Formula  Symmetry  System  Theory  Result  measured
C7Pt2Ta8  P-3m1, no. 164  (0001) surface plane  DFT (r2SCAN)  surface energy 1.31 J/m2  -
Al3CdSb3Te  Pmm2, no. 25  -  DFT (r2SCAN)  formation energy -0.32 eV/atom  -
Si3N4  C2/m  -  DFT (r2SCAN)  formation energy -1.17 eV/atom  Si3N4 (phase not stated): formation enthalpy -787.8 kJ/mol (298.15 K)
Cs4MgI6  R-3c  -  DFT (r2SCAN)  net magnetic moment 0.00 μB/atom  -
Ga2Se4Zr  P3m1, no. 156  -  HSEsol  volume 25.5 Å³/atom  -
H26K28O  R3m, no. 160  -  r²SCAN+rVV10  volume 22.4 Å³/atom  -
As4PtRh  P21/c, no. 14  -  DFT (r2SCAN)  bulk modulus 148 GPa  -
O6RhSc3  R-3, no. 148  ion: Cu, by: interstitial, directions: 1  r²SCAN (on a learned potential's structures, which DFT didn't relax again where its forces were small, with any size correction from that potential's own relaxations)  migration barrier for interstitial Cu along the easiest path 1.12 eV  -
Au3Li4Na2Sn3  P3m1, no. 156  -  r²SCAN+rVV10  volume 18.4 Å³/atom  -
AlPt5Zr  P4/mmm, no. 123  -  DFT (r2SCAN)  shear modulus 93 GPa; Young's modulus 243 GPa  -
As23GdSe24Te12  Cm, no. 8  -  r²SCAN+rVV10  formation energy -0.17 eV/atom  -
CsCl-type InRh  -  (211) surface plane  r²SCAN+rVV10  surface energy 1.68 J/m2  -
Al2CaO6Th  Pmc21, no. 26  -  DFT (r2SCAN)  density 6.64 g/cm³; energy above competing phases 35 meV/atom; cohesive energy 6.78 eV/atom  -
NiSeO4 (nickel selenate)  Cmcm, no. 63  -  r²SCAN+U  formation energy -0.99 eV/atom  -
CuLiSnTe2  Pnma, no. 62  (102) surface plane  r²SCAN+rVV10  surface energy 0.35 J/m2  -
Ag11MoO16P4  I-4, no. 82  -  DFT (r2SCAN)  density 6.29 g/cm³; energy above competing phases 181 meV/atom; cohesive energy 4.21 eV/atom; states at Fermi level 0.07 per eV per atom  -